Simulation summary

At the r2SCAN+rVV10//rev-vdW-DF2 level, CFO* → CO* + F* on Ir(100) (remark: not checked against measurements) shows a reaction energy at infinite separation of the adsorbed species of -0.86 eV.